Computed values

CuCs2H4F10 (P21/c, monoclinic)
functional: r2SCAN meta-GGA
magnetic moment on the copper atom: 0.55 Bohr magnetons

TiCaLiF6 (Cc, monoclinic)
functional: r2SCAN+U
magnetic moment on the titanium atom: 0.71 Bohr magnetons

Rb3CeSb2Te6 (C2/m)
functional: r2SCAN+rVV10
magnetic moment on the cerium atom: 1.05 Bohr magnetons

RhNi2Hf (P4/mmm, tetragonal)
functional: r2SCAN meta-GGA
magnetic moment on the hafnium atom: -0.07 Bohr magnetons
magnetic moment on the nickel atom: 0.37 Bohr magnetons
magnetic moment on the rhodium atom: 0.17 Bohr magnetons

Cu3BiO6 (Cmmm, orthorhombic)
functional: r2SCAN meta-GGA
magnetic moment on the bismuth atom: 0.10 Bohr magnetons

MoNi5Pt6 (Cmmm)
functional: r2SCAN meta-GGA
magnetic moment on the molybdenum atom: -0.20 Bohr magnetons

CuVTi2 (P4/mmm, tetragonal)
functional: r2SCAN meta-GGA
magnetic moment on the titanium atom: 0.30 Bohr magnetons
magnetic moment on the copper atom: 0.07 Bohr magnetons

Fe2Pt2Cu (C2/m)
functional: r2SCAN meta-GGA
magnetic moment on the iron atom: 3.22 Bohr magnetons
magnetic moment on the platinum atom: 0.37 Bohr magnetons
magnetic moment on the copper atom: 0.05 Bohr magnetons

Ni3Co (R-3m, rhombohedral)
functional: r2SCAN meta-GGA
magnetic moment on the cobalt atom: 1.97 Bohr magnetons
experimental value: Ni3Co (Fm-3m): ordered moment 1.9 μB (for Co, neutron diffraction)

Pd2FeV (P4/mmm, tetragonal)
functional: r2SCAN meta-GGA
magnetic moment on the vanadium atom: -2.13 Bohr magnetons
magnetic moment on the iron atom: 3.14 Bohr magnetons
magnetic moment on the palladium atom: 0.10 Bohr magnetons

MoUO4 (Cmmm, orthorhombic)
functional: r2SCAN+U
magnetic moment on the uranium atom: 0.99 Bohr magnetons
magnetic moment on the molybdenum atom: 1.74 Bohr magnetons

Na2UP2O8 (P-3, trigonal)
functional: r2SCAN+U
magnetic moment on the uranium atom: 1.72 Bohr magnetons

CuPd5 (C2/m, monoclinic)
functional: r2SCAN meta-GGA
magnetic moment on the copper atom: 0.05 Bohr magnetons

Pt4RhFe3 (Pmma, orthorhombic)
functional: r2SCAN meta-GGA
magnetic moment on the rhodium atom: 0.67 Bohr magnetons

NiBi12O20 (C2, monoclinic)
functional: r2SCAN+U
magnetic moment on the nickel atom: 1.93 Bohr magnetons

UCr2Al20 (Fd-3m)
functional: r2SCAN meta-GGA
magnetic moment on the uranium atom: 2.12 Bohr magnetons
magnetic moment on the chromium atom: 1.80 Bohr magnetons

ZnAu4Ba7 (Cm, monoclinic)
functional: r2SCAN meta-GGA
magnetic moment on the zinc atom: 0.09 Bohr magnetons

HfMnRuAl (F-43m)
functional: r2SCAN meta-GGA
magnetic moment on the hafnium atom: -0.16 Bohr magnetons
magnetic moment on the manganese atom: 3.74 Bohr magnetons
magnetic moment on the ruthenium atom: 0.39 Bohr magnetons
magnetic moment on the aluminum atom: -0.06 Bohr magnetons

PuLiKCl5 (C2/c, monoclinic)
functional: r2SCAN+U
magnetic moment on the plutonium atom: 4.72 Bohr magnetons

Pu2CePN5 (I4/mcm, tetragonal)
functional: r2SCAN meta-GGA
magnetic moment on the cerium atom: 0.90 Bohr magnetons
magnetic moment on the plutonium atom: 4.08 Bohr magnetons

Nb2FeMg2O8 (C2/c, monoclinic)
functional: r2SCAN+U
magnetic moment on the iron atom: 3.43 Bohr magnetons

Nb2NiMg2O8 (C2/c, monoclinic)
functional: r2SCAN+U
magnetic moment on the nickel atom: 1.71 Bohr magnetons

MnNiLiO4 (Imma, orthorhombic)
functional: r2SCAN+U
magnetic moment on the nickel atom: 1.02 Bohr magnetons
magnetic moment on the manganese atom: 2.64 Bohr magnetons

CdMnCl4 (R-3m)
functional: r2SCAN+U+rVV10
magnetic moment on the manganese atom: 4.52 Bohr magnetons

Ga2Rh3Ni (P-3m1, trigonal)
functional: r2SCAN meta-GGA
magnetic moment on the nickel atom: 1.06 Bohr magnetons

Mn3Ta2Ti (P4/mmm, tetragonal)
functional: r2SCAN meta-GGA
magnetic moment on the titanium atom: -0.27 Bohr magnetons
magnetic moment on the tantalum atom: -0.13 Bohr magnetons

Co2CuRbBr8 (P-3, trigonal)
functional: r2SCAN+U+rVV10
magnetic moment on the copper atom: -0.61 Bohr magnetons
magnetic moment on the cobalt atom: 2.52 Bohr magnetons

Ir3Ni2Mg3B (P-62m, hexagonal)
functional: r2SCAN meta-GGA
magnetic moment on the nickel atom: 0.53 Bohr magnetons
magnetic moment on the iridium atom: 0.12 Bohr magnetons

ZnLa (Cmcm, orthorhombic)
functional: r2SCAN meta-GGA
magnetic moment on the lanthanum atom: 0.12 Bohr magnetons

Pt2NiFe (I4/mmm, tetragonal)
functional: r2SCAN meta-GGA
magnetic moment on the iron atom: 3.40 Bohr magnetons
magnetic moment on the nickel atom: 0.93 Bohr magnetons
magnetic moment on the platinum atom: 0.41 Bohr magnetons

Tc2ScHgO8 (P-3m1, trigonal)
functional: r2SCAN+rVV10
magnetic moment on the scandium atom: 0.05 Bohr magnetons
magnetic moment on the technetium atom: 0.15 Bohr magnetons

Co5MoTi6 (Cmmm, orthorhombic)
functional: r2SCAN meta-GGA
magnetic moment on the molybdenum atom: 0.06 Bohr magnetons